BaMoF6 (P-1) by r²SCAN+U -> avg. on-site spring constant k of Ba 79 N/m, avg. on-site spring constant k of Mo 598 N/m, avg. on-site spring constant k of F 125 N/m
C8H6Br2Cl2CuN4 (P2_1/c) by r²SCAN+rVV10 -> avg. on-site spring constant k of Cu 141 N/m, avg. on-site spring constant k of C 775 N/m, avg. on-site spring constant k of N 620 N/m, avg. on-site spring constant k of H 232 N/m, avg. on-site spring constant k of Br 62 N/m, avg. on-site spring constant k of Cl 155 N/m